orthorhombic PtCu$_{4}$ (Immm), (001) surface plane, 6.5 Å film | PBE (remark: doubtful: it includes the strain energy of another functional's geometry) | surface formation energy 2.06 J m⁻²
bct Sn (I4/mmm), (101) surface, 11.0 Å film | PBE | average nearest-neighbor distance ⟨d$_{NN}$⟩ 3.266 angstrom | vertical distance between the film's topmost and bottommost nuclei 8.286 angstrom | shortest interatomic distance 3.266 angstrom
trigonal ordered W$_{0.5}$Mo$_{0.5}$S$_{2}$ (P$\bar{3}$m1), neutral $\mathrm{W_{i}}$ defect, 36-atom cell | r²SCAN+rVV10 (remark: doubtful: the moment doesn't fit the electron count, so bands are partly filled on this k-mesh) | total spin magnetic moment of the cell 3.125 μ_B | highest spin magnetic moment among all atomic sites 1.176 μ_B
hexagonal PdAg$_{3}$ (P$\bar{6}$m2), (11$\bar{2}$0) surface plane, 7.1 Å film | PBEsol | surface formation energy 1.35 J m⁻²
rhombohedral Cs$_{4}$Au$_{7}$Sn$_{2}$ (R$\bar{3}$m), $\mathrm{In_{Sn}}$ defect, 1 in 4 | r2SCAN | electronic density of states near the Fermi level (within about 0.4 eV) 0.235 states/eV per atom
1T-NbSe$_{2}$, 2D sheet, 1 layer | PBE+D3(BJ) | formation enthalpy -0.70 eV atom⁻¹
cuprite (Cu$_{2}$O), neutral $\mathrm{V_{Cu}}$ defect, 24-atom cell, O-rich | MACE-MPA-0 (machine-learned potential) | defect formation energy -0.65 eV
trigonal TaMoSSe$_{3}$ (P3m1), $\mathrm{P_{S}}$ defect, 1 in 4 | PBE+D3(BJ) | electronic density of states near the Fermi level (within about 0.4 eV) 0.386 states/eV per atom
monoclinic ordered In$_{0.75}$Ga$_{0.25}$N (Cm), (010) surface plane, 8.6 Å film | HSEsol | theoretical E$_{g}$^dir 1.484 eV
monoclinic In$_{6}$PAs$_{4}$Sb (Pm), neutral $\mathrm{In_{As}}$ defect (site 4 of 4), 24-atom cell, from the pure elements | r2SCAN (remark: doubtful) | defect formation energy 2.03 eV
ordered Mo$_{0.5}$W$_{0.5}$Te$_{2}$, 2D sheet | PET-OMat-S (machine-learned potential) | mixing enthalpy ΔH$_{mix}$ with respect to MoTe$_{2}$ and WTe$_{2}$ in the same 2D structure -1.101 meV/atom
monoclinic IrPtSi$_{2}$ (Cm), neutral $\mathrm{V_{Ir}}$ defect (site 3 of 3), 32-atom cell | PBEsol | average outward displacement of the defect's nearest neighbors -0.052 angstrom | maximum host-atom displacement 0.162 angstrom